{"formula": "crystalline Hf3MoC4 gate electrode on amorphous HfO2, interfacial oxygen 7 nm⁻²", "xc": "DFT (r2SCAN)", "remark": "a learned potential made the glass; this method failed its lab check", "effective work function [eV]": 3.775}
{"formula": "largely disordered PbPt on amorphous HfO2 with 4.5 O/nm² between them", "xc": "DFT (r2SCAN)", "remark": "a learned potential made the glass; this method failed its lab check", "effective work function [eV]": 5.373}
{"formula": "W3Pt gate electrode on amorphous SiO2", "xc": "DFT (r2SCAN)", "remark": "a learned potential made the glass", "effective work function [eV]": 4.302, "workfunction of the detached gate metal [eV]": 4.493, "unrelaxed work of adhesion [J m-2]": 1.222}
{"formula": "crystalline CuTa on amorphous HfO2 with 4.5 O/nm² between them", "xc": "DFT (r2SCAN)", "remark": "a learned potential made the glass; this method failed its lab check", "effective work function [eV]": 4.181}